First-principles data

Calculations on the (100) surface of Pd4S (P-421c) (5.1 Å film) with DFT (PBEsol) yield a surface energy σ of 1.2 J/m^2.